Computed values

PbNa2Br4 (space group Cmmm); r2SCAN+rVV10; electron mass (along c): 0.32 m_e; electron mass (along b): 1.0 m_e; electron mass (along a): 1.1 m_e
RhCoSr3O6 (space group C2/c); r2SCAN+U; electron mass (at 7° from [10−1]): 18 m_e; electron mass (at 12° from [101]): 29 m_e
cobalt metagermanate (space group R-3); r2SCAN+U; electron mass (in the ab plane): 0.38 m_e; electron mass (along c): 0.44 m_e
UBi2Na3Te6 (space group C2/m); r2SCAN+rVV10; electron mass (at 4° from a): 0.51 m_e; electron mass (along b): 0.54 m_e; electron mass (at 4° from the normal to the ab plane): 2.2 m_e